| crystal | symmetry | case | theory | remark | result |
|---|---|---|---|---|---|
| Ta(C2H5)F4* → Ta(C2H4)F4* + H* on the Al-terminated Al3Ta(110) surface | - | - | rev-vdW-DF2 | the barrier may be too low, as DFT didn't follow the whole path | carbon-hydrogen distance in the activated complex (bond being broken) 1.76 Å; magnitude of the TS imaginary frequency with the slab atoms held fixed 366 cm-1; net charge on the adsorbate at the saddle point (Bader partitioning) -2.14 e; ZPVE correction to the forward barrier height -0.10 eV |
| gas-phase dissociative ionization e⁻ + TiCl3(OPh) → TiCl2(OPh)⁺ + Cl + 2 e⁻ | - | - | B2GP-PLYP-D3(BJ)//ωB97X-D3(BJ) | not checked against measurements; a ground state's spin is unsure | 0 K thermochemical limit for the reaction 11.91 eV |
| cyclo[CCHCHCHCH] adsorbed on Al/Ni-terminated NiAl(110) precovered with 12.8 Al per nm² | - | 0.94 nm² cell | rev-vdW-DF2 | this method missed its lab check on clean surfaces | formation energy ΔEf with respect to gaseous CH4 and H2 5.78 eV; shift in adsorption energy vs. the clean surface (positive if weaker) -0.22 eV |
| α-Al2O3 | R-3c | Li on Al's site | DFT (r2SCAN) | - | Bader charge on Li for defect charge state q = -2 0.89 e |
| Si(100)-(2×1), with one H on each dimer atom | - | band of the antisymmetric C-H stretch of CH3 bonded to O (the lower in wavenumber of 2 such; 2 modes per cell) at the reacting site after the step Si-H* + Si(nPr)(OMe)3 → Si-Si(nPr)(OMe)2* + MeOH, 1.2 nm² cell | DFT (PBEsol) | the product may have lower forms | intensity-weighted band center in the harmonic approximation 2963 cm-1 |
| ruthenium | P63/mmc | Ru-site Hf at the energy barrier top for 1/3[-12-10] shear on (10-10) | DFT (r2SCAN) | - | Bader charge of Hf at the site nearest the fault plane 1.65 e; d_min(Hf–X) at the site nearest the fault plane, X = any neighboring atom 2.569 Å; Bader charge on Hf in the bulk-like region far from the fault 1.61 e; shortest interatomic distance to Hf at a site far from the fault 2.701 Å; relaxation volume far from the fault 6.3 Å³ |
| monoclinic zirconia | P21/c | Zr vacancy (VZr), charge -1, spin 1/2, about C1 symmetry, nucleus: O with 3 Zr at 2.06 to 2.11 Å, 2.89 Å from the atom with the most spin | r2SCAN on HSE06 geometries | the state is in doubt; in a test radical the isotropic part was over 25% off the all-electron value | isotropic hyperfine parameter a for ¹⁷O -4.80 MHz; ¹⁷O axial hyperfine parameter b with A∥ = a + 2b -3.00 MHz |
| self-trapped-hole peroxide state (q = +2) in a-In-Ga-Zn-O with In:Ga:Zn = 2:1:1 | - | on atoms within a few Å of an O site at the top of the valence band, originally bonded to Zn at 1.92 Å, Zn at 1.98 Å, Zn at 2.09 Å, In at 2.13 Å | HSE06 (relaxed in HSE06) | a learned potential made the glass; not checked against measurements, and a related check on crystals missed; one site in one model | effective electron–electron correlation energy U -0.64 eV |
| step in which adsorbed CH2CC and adsorbed O react to give adsorbed CHCC and adsorbed OH on Mo(110) | - | - | harmonic transition-state theory on RPBE//rev-vdW-DF2 | - | log10 of the forward rate constant in s⁻¹ at 200 °C, per site at unit coverages -2.8; log10 of the forward rate constant in s⁻¹ at 300 °C, per site at unit coverages -0.1; log10 of the forward rate constant in s⁻¹ at 400 °C, per site at unit coverages 1.8; log10 of the reverse reaction rate per site in s⁻¹ at unit coverages and 300 °C 7.6 |
| Cu2O(100) with 5.6 bridging OH per nm² (a model of copper's native oxide) | - | reaction Hf(MeCp)2Me(OMe) → Hf(MeCp)2(OMe)* + Me* (Hf(MeCp)2Me(OMe) = methoxo(methyl)bis(methylcyclopentadienyl)hafnium), 1.43 nm² cell, gas at 10 Pa | transition-state theory on HSE06-D3(BJ)//r2SCAN+rVV10 | r2SCAN+rVV10 missed its lab check on sticking probabilities; with estimated vibrations | lg(k/s⁻¹) for the reaction starting from the adsorbed state, 250 °C 0.9 |
| IGZO | P2/m | N substitutional on O (NO), with its cations ordered, on the O site with 2 Ga + 2 Zn neighbours at a mean 1.99 Å, net spin 1 μB at charge +2 and 2 μB at charge +1, in a metastable form at charge +1 | DD-r2SCAN | one charge is never the lowest (negative U); such values missed their lab check | E_rel (q = +2, from the q = +1 geometry) 1.15 eV; electron–phonon coupling strength (Huang–Rhys factor) in charge state +2, from the geometry of charge state +1 43; effective vibrational energy ħΩ of the charge +2 state along the +2/+1 configuration coordinate 23 meV; effective vibrational energy ħΩ of the charge +1 state along the +2/+1 configuration coordinate 20 meV; emission linewidth at 0 K for hole capture by the +1 charge state 0.47 eV |
| HMe-amd adsorbed on Al/Ir-terminated IrAl(110) | - | HMe-amd: N,N'-dimethylacetamidine | rev-vdW-DF2 | - | ΔE_ZPE upon adsorption 0.06 eV; net Bader charge of the adsorbate -0.89 e; work function shift on adsorption at 1 adsorbate per 1.02 nm² -1.25 eV; highest adsorbate normal-mode frequency (harmonic approximation) 3289 cm-1 |